{"compound": "CuNi3Sn2", "space_group": "Immm", "system": "(001) surface, 6.4 Å film", "method": "DFT (PBEsol)", "remark": "doubtful: it includes the strain energy of another functional's geometry", "surface energy γ [J/m2]": 1.18}